(-201)-oriented freestanding β-Ga2O3 (C2/m) film 6 cation layers thick, 2 HCl adsorbed per side per 45 Å², (2×1) surface unit cell, indices of the 12.2 × 3.0 × 5.8 Å bulk cell
functional: one-shot HSE06 on r2SCAN+rVV10 orbitals and geometries
remark: not checked against measurements
surface energy γ (mean of both faces, relative to the crystal and free HCl at 0 K): -0.32 J m-2
energy relative to the bulk β (C2/m) phase and free HCl at 0 K: -74.3 meV per cation
ΔE_ads per HCl vs. the bare slab (exothermic if negative): -1.770 eV

sublimation In2(C7H17N2O)2(Me)4(s) → In2(C7H17N2O)2(Me)4(g) (C7H17N2O has SMILES CN(C)CC([O-])CN(C)C), molecular crystal, space group P-1, 1 formula unit per primitive cell, an ordered model of a disordered crystal
functional: r2SCAN+rVV10//rev-vdW-DF2
remark: the same calculation in rev-vdW-DF2 missed its lab check on differences between like compounds
magnitude of the static lattice energy (vibrations neglected): 150.0 kJ mol⁻¹
molar sublimation enthalpy Δ_subH_m(298 K): 147.8 kJ mol⁻¹

polar orthorhombic (Pca21) ZrO2 with Ce on 6.25% of the cation sites, (111) film at +2% biaxial strain, one quasi-random Zr30Ce2O64 cell
functional: DFT-PBEsol
remark: not checked against measurements
average low-frequency dielectric constant at constant strain: 30.9
out-of-plane static dielectric constant at fixed strain: 29.8
average high-frequency dielectric constant ε_∞: 5.66
static k value along the long a-axis at fixed strain: 24.9
constant-strain static dielectric constant, b-axis component: 33.5
polar-axis (c) static dielectric constant, strain-clamped: 34.3

the gas-phase reaction W(CO)5(NH3) → W(CO)5 + NH3
functional: ωB97M(2)//PBE0-D3(BJ)
remark: this method missed its lab check
BDE_298: 142.5 kJ mol⁻¹

benzotriazole adsorbed on diamond(100)-(2×1), with one H on each dimer atom, molecularly adsorbed at 0.99 per nm²
functional: r2SCAN+rVV10
total Bader charge summed over the adsorbate atoms, net of nuclear charge: 0.00 e
ΔE_vac on adsorption: -0.06 eV

(013) twin in NiSi (MnP prototype)
functional: DFT (r2SCAN)
remark: not checked against measurements; the work of separation may be too high; may not be converged
work of separation: 3.24 J m-2

wurtzite AlN with Sc on 16.7% of the cation sites, stress-free, one quasi-random Al40Sc8N48 cell
functional: hybrid DFT (HSE06)
remark: the same calculation in r2SCAN+rVV10 missed its lab check
electromechanical coupling coefficient k_t²: 12.9 %

reaction MoH2Cp2(g) + 10 NH3(g) → Mo(s) + 10 HCN(g) + 16 H2(g)
functional: ωB97M-V with measured sublimation enthalpies
remark: this method missed its lab check
ΔH_rxn(298 K): 16.64 eV

the Si adatom on Lu/Si-terminated CrB-type LuSi(001), ideal cut
functional: DFT-PBEsol
remark: not checked against measurements; this ideal face wouldn't be stable in equilibrium
E_f^eff at 300 °C (relative to stoichiometric bulk): -0.25 eV

near-interface indium dangling bond (backed by two arsenic atoms and one oxygen atom) in a stack of HfO2 on indium-terminated InAs(001), 0.3 Å into the InAs from interface 1, the upper cation-terminated (001) face of InAs against HfO2, total charge 0, reaction: In• + H2 → In-H + H
functional: RPBE
remark: one path at one site in one model; the released atom ends up bonded, not free; an end point may not be fully relaxed; the path dips below its end; not checked against measurements
final-state energy relative to the isolated neutral dangling bond and gas-phase H2: 1.82 eV

H interstitial in amorphous In-Zn-O (In:Zn = 1:1), site-averaged value
functional: HISS + transition-state theory with r2SCAN prefactors
remark: a learned potential made the glass; not checked against measurements
common logarithm of the proton jump frequency in s⁻¹ from one O to another over the lowest barrier, charge state +1, at 100 °C: 3.7
common logarithm of the proton jump frequency in s⁻¹ from one O to another over the lowest barrier, charge state +1, at 250 °C: 6.3
common logarithm of the proton jump frequency in s⁻¹ from one O to another over the lowest barrier, charge state +1, at 400 °C: 7.7

stepped 4H-SiC(000-1) surface with bilayer steps, H-terminated except at the reaction site, reaction C2H2(g) → C2H2* (addition to dangling bonds; one C atom bonds to each site) at an atom of a step's edge and a top atom bonded to it (bare Si and bare C), periodic surface cell, 2.62 nm²
functional: ωB97M-V//r2SCAN+rVV10
remark: not checked against measurements
reactant adsorption energy (negative if bound): -0.44 eV
E(product) − E(separated reactants): -2.81 eV

gas-phase dissociative ionization e⁻ + Ge(OH)(OtBu) → Ge(OH)⁺ + OtBu + 2 e⁻
functional: B2GP-PLYP-D3(BJ)//ωB97X-D3(BJ)
remark: not checked against measurements
thermochemical reaction threshold ΔE(0 K): 10.95 eV

bare Ag(111) following chlorine adsorption, 6.9 × 10¹⁴ cm⁻² Cl added, reaction 1/2 Cl2(g) → Cl(surface), 0.86 nm^2 surface supercell
functional: RPBE//r2SCAN+rVV10
remark: r2SCAN+rVV10 missed its lab check
mean reaction energy between zero coverage and this coverage: -1.02 eV
mean reaction energy between 4.6 nm⁻² and this coverage: -0.57 eV

amorphous indium zinc oxide with an atomic In:Zn ratio of 1:3, O atom (bonded to 2 In and 2 Zn; 2.80 Å from the defect) at an O vacancy (charge +2; the missing O was bonded to 1 In and 4 Zn; nearest metals Zn at 2.0 Å, Zn at 2.0 Å, In at 2.3 Å, Zn at 2.8 Å and Zn at 2.9 Å)
functional: DFT (r2SCAN)
remark: such values missed their lab check; a learned potential made the glass
C_Q(¹⁷O): 2.35 MHz
EFG asymmetry parameter η: 0.42

indium arsenide (InAs), Se_As, defect charge +1, concentration 1e20 cm⁻³, carrier-phonon scattering not included
functional: PBEsol (partly with r2SCAN force constants) + T-matrix and Boltzmann transport
remark: the same calculation in r2SCAN missed its lab check on dopants that give free carriers; the defect's scattering is probably a little low; the host's gap nearly or wholly closes in this functional
average phonon-defect relaxation rate 1/τ at 0.5 THz, force-constant change only: 0.0086 ns⁻¹
average phonon-defect relaxation rate 1/τ at 1 THz, force-constant change only: 0.81 ns⁻¹
average phonon-defect relaxation rate 1/τ at 1.5 THz, force-constant change only: 13 ns⁻¹
average phonon-defect relaxation rate 1/τ at 2 THz, force-constant change only: 5.4 ns⁻¹